{"compound": "Ru2CoNiGe4", "space_group": "Cm, #8", "system": "(010) face, 9.3 Å thick layer", "method": "r2SCAN", "work function φ [eV]": 4.85}
{"compound": "WPt8", "space_group": "I4/mmm, #139", "system": "(001) face, 5.8 Å thick layer", "method": "r2SCAN+SOC", "work function φ [eV]": 5.41}
{"compound": "NiCu5", "space_group": "Amm2, #38", "system": "(010) face, 5.0 Å thick layer", "method": "r2SCAN+rVV10", "work function φ [eV]": 4.41}
{"compound": "Sc2Rh3Ga", "space_group": "P-3m1", "system": "(10-10) surface, 7.6 Å film", "method": "r2SCAN", "work function φ [eV]": 3.76}
{"compound": "CaVGe3", "space_group": "P63/mmc, #194", "system": "(11-20) face, 12.3 Å thick layer", "method": "HISS", "work function φ [eV]": 4.62}
{"compound": "LaScZn2", "space_group": "P4/mmm, #123", "system": "(110) face, 9.7 Å thick layer", "method": "AM05", "work function φ [eV]": 2.58}
{"compound": "AgCu6", "space_group": "R-3, #148", "system": "(11-20) face, 6.8 Å thick layer", "method": "TM", "work function φ [eV]": 4.46}
{"compound": "HfZr2Ti2N5", "space_group": "I4mm", "system": "(110) surface, 4.4 Å film", "method": "r2SCAN", "work function φ [eV]": 2.56}
{"compound": "Nb2Ni2GeSi", "space_group": "Pmc21, #26", "system": "(010) face, 14.2 Å thick layer", "method": "PBEsol", "work function φ [eV]": 4.18}
{"compound": "Ti2CAs", "space_group": "R-3m, #166", "system": "(11-20) face, 6.3 Å thick layer", "method": "LDA", "work function φ [eV]": 4.32}
{"compound": "HfRh6Al5", "space_group": "Cmmm, #65", "system": "(010) face, 12.6 Å thick layer", "method": "HSE06", "work function φ [eV]": 4.94}
{"compound": "Ni2AuCu8", "space_group": "C2/m, #12", "system": "(001) face, 11.0 Å thick layer", "method": "r2SCAN", "work function φ [eV]": 4.43}
{"compound": "Ba3Rh", "space_group": "Cmcm, #63", "system": "(100) face, 10.6 Å thick layer", "method": "r2SCAN", "work function φ [eV]": 2.32}
{"compound": "CaNi2Cu4", "space_group": "I4/mmm, #139", "system": "(100) face, 9.3 Å thick layer", "method": "HSE12", "work function φ [eV]": 3.95}
{"compound": "V4Cr", "space_group": "R-3m, #166", "system": "(10-11) face, 3.4 Å thick layer", "method": "LDA", "work function φ [eV]": 3.94}
{"compound": "IrCo2Al", "space_group": "P4/mmm, #123", "system": "(110) face, 5.5 Å thick layer", "method": "LDA", "work function φ [eV]": 4.90}
{"compound": "TeSe", "space_group": "P212121", "system": "(010) surface, 9.9 Å film", "method": "HSE06", "remark": "doubtful", "work function φ [eV]": 5.06}
{"compound": "WAl", "system": "slab cut parallel to the (001) plane, thickness ≈ 12 Å, indexed as {100} in the underlying cubic cell", "method": "r2SCAN", "work function φ [eV]": 3.60}
{"compound": "D023 MgAg3", "system": "(100) face, 10.2 Å thick layer", "method": "r2SCAN", "work function φ [eV]": 4.02}
{"compound": "Ta2Nb3Ru", "space_group": "Cmmm, #65", "system": "(010) face, 13.6 Å thick layer", "method": "r2SCAN", "work function φ [eV]": 4.44}
{"compound": "Ir5Pt", "space_group": "Cmmm, #65", "system": "(100) face, 3.8 Å thick layer", "method": "HSE06", "work function φ [eV]": 5.91}
{"compound": "Y2HfGa2", "space_group": "P4/mbm, #127", "system": "(100) face, 18.2 Å thick layer", "method": "PBEsol", "work function φ [eV]": 3.19}
{"compound": "TiV5Mn4", "space_group": "P4/mmm", "system": "(101) surface, 11.2 Å film", "method": "HSEsol", "work function φ [eV]": 4.00}
{"compound": "CoPd4Ni3", "space_group": "P3m1, #156", "system": "(11-20) face, 5.3 Å thick layer", "method": "PBEsol", "work function φ [eV]": 4.88}